Formula & Symmetry & Case & Method & Remark & Result \\
\hline
HfMoSi & No. 62 & r2SCAN structure, axes b < a < c & r2SCAN & - & ρλ along the a axis at constant λ 20.0 ×10⁻¹⁶ Ω m²; ρ₀λ product along b (constant mean free path approximation) 24.6 ×10⁻¹⁶ Ω m²; ρλ along the c axis at constant λ 21.4 ×10⁻¹⁶ Ω m²; ρλ (constant λ, from direction-averaged σ) 21.9 ×10⁻¹⁶ Ω m² \\
Ti2Ni-type Hf₂Co & - & r2SCAN structure & LAK & - & ρ₀λ figure of merit in the constant-mean-free-path approximation 24.5 ×10⁻¹⁶ Ω m² \\
A15 Mo3Ge & Pm-3n & - & RPBE & not checked against measurements & ρ₀λ figure of merit in the constant-mean-free-path approximation 9.66 ×10⁻¹⁶ Ω m² \\
Ca₅Pt₂ & No. 15 & r2SCAN structure, axes b < c < a & HSE06 & - & ρλ (constant λ, from direction-averaged σ) 26.2 ×10⁻¹⁶ Ω m² \\
Pd2In3 & P-3m1 & - & HSE06 & not checked against measurements & ρλ along the a axis at constant λ 13.0 ×10⁻¹⁶ Ω m²; ρλ along the c axis at constant λ 19.0 ×10⁻¹⁶ Ω m²; direction-averaged ρ₀λ product (constant mean free path approximation) 14.5 ×10⁻¹⁶ Ω m² \\
antiperovskite Ni₃InN & - & r2SCAN structure & LAK & - & ρ₀λ figure of merit in the constant-mean-free-path approximation 20.8 ×10⁻¹⁶ Ω m² \\
LuNi₄B & No. 191 & - & PBEsol & not checked against measurements & ρλ along the a axis at constant λ 21.9 ×10⁻¹⁶ Ω m²; ρλ along the c axis at constant λ 8.86 ×10⁻¹⁶ Ω m²; direction-averaged ρ₀λ product (constant mean free path approximation) 14.7 ×10⁻¹⁶ Ω m² \\
SrCu₂Ga & No. 166 & - & RPBE & not checked against measurements & ρλ along the a axis at constant λ 9.05 ×10⁻¹⁶ Ω m²; ρλ along the c axis at constant λ 34.3 ×10⁻¹⁶ Ω m²; direction-averaged ρ₀λ product (constant mean free path approximation) 12.0 ×10⁻¹⁶ Ω m² \\
Ba₂Bi & No. 139 & r2SCAN structure & PBEsol & without dispersion, so weakly bound layers or chains may lie too far apart & ρλ along the a axis at constant λ 38.1 ×10⁻¹⁶ Ω m²; ρλ along the c axis at constant λ 210 ×10⁻¹⁶ Ω m²; ρλ (constant λ, from direction-averaged σ) 52.3 ×10⁻¹⁶ Ω m² \\
SnMo₆Se₈ Chevrel phase & - & r2SCAN structure & PBEsol & - & ρλ along the a axis at constant λ 65.2 ×10⁻¹⁶ Ω m²; ρλ along the c axis at constant λ 43.7 ×10⁻¹⁶ Ω m²; ρλ (constant λ, from direction-averaged σ) 56.0 ×10⁻¹⁶ Ω m² \\
δ′-dititanium nitride & No. 141 & r2SCAN structure & r2SCAN & - & ρλ along the a axis at constant λ 15.6 ×10⁻¹⁶ Ω m²; ρλ along the c axis at constant λ 24.6 ×10⁻¹⁶ Ω m²; ρλ (constant λ, from direction-averaged σ) 17.8 ×10⁻¹⁶ Ω m² \\
B₁₃C₂ & No. 166 & r2SCAN structure & PBEsol & - & ρλ along the a axis at constant λ 24.0 ×10⁻¹⁶ Ω m²; ρλ along the c axis at constant λ 13.1 ×10⁻¹⁶ Ω m²; ρλ (constant λ, from direction-averaged σ) 18.8 ×10⁻¹⁶ Ω m² \\
HfNi₃ & No. 194 & r2SCAN structure & HSE06 & - & ρλ along the a axis at constant λ 46.3 ×10⁻¹⁶ Ω m²; ρλ along the c axis at constant λ 16.4 ×10⁻¹⁶ Ω m²; ρλ (constant λ, from direction-averaged σ) 28.8 ×10⁻¹⁶ Ω m² \\
potassium metal & No. 63 & r2SCAN structure, axes a < b < c & HSE06 & in the main functional it relaxed into a higher symmetry & ρλ along the a axis at constant λ 23.0 ×10⁻¹⁶ Ω m²; ρ₀λ product along b (constant mean free path approximation) 23.0 ×10⁻¹⁶ Ω m²; ρλ along the c axis at constant λ 23.0 ×10⁻¹⁶ Ω m²; ρλ (constant λ, from direction-averaged σ) 23.0 ×10⁻¹⁶ Ω m² \\
Pt₅AgSi & No. 123 & - & r2SCAN & not checked against measurements & ρλ along the a axis at constant λ 8.50 ×10⁻¹⁶ Ω m²; ρλ along the c axis at constant λ 8.06 ×10⁻¹⁶ Ω m²; direction-averaged ρ₀λ product (constant mean free path approximation) 8.35 ×10⁻¹⁶ Ω m² \\
fluorite-type AuIn₂ & - & r2SCAN structure & PBEsol & - & ρ₀λ figure of merit in the constant-mean-free-path approximation 11.3 ×10⁻¹⁶ Ω m² \\